{"formula": "fluorite MgF2", "sg": "Fm-3m", "case": "-3% uniaxial strain along [110], other dimensions held", "xc": "PBE", "mean distance to the nearest neighbour [Å]": 2.117, "shortest distance from F to its first shell of neighbours [Å]": 2.117, "longest distance from F to its first shell of neighbours [Å]": 2.157}
{"formula": "Cd3Zn3S5Se", "sg": "P3m1", "case": "+3% uniaxial strain along [11-20]", "xc": "PBEsol+D3", "hole mass (harmonic mean over directions) [m_e]": 0.333}